crystal	space group	case	observed	method	remark	electron effective mass m* [m_e]
CaLaAuSSe2	Cmcm	at 6 GPa	-	r2SCAN	doubtful	0.31
H3Se2	P1	-	-	TASK	-	0.76
moganite (silicon dioxide)	C2/c	-	SiO2 (amorphous): electron mass 0.5 m_e (film, tunnelling effective mass, thermally grown thin oxide, Fowler-Nordheim tunnelling)	r2SCAN	-	0.50
Al4O8Si	C2/m	(001) biaxial strain, ε = -2.4%	-	r2SCAN	-	0.43
Cd2CuGaS4	I-42m	-	-	r2SCAN	-	0.15
ordered Cd0.6Hg0.4Se0.6Te0.2S0.2	Cm	-	-	r2SCAN	doubtful: the gap is so narrow that the bands may be inverted	0.04
AgAuK2Te2	C2/m	-	-	EV93	-	0.42
Zn2SiO4-V	Imma	-3.6% biaxial strain in the (100) plane, other dimensions held	-	r2SCAN	-	0.34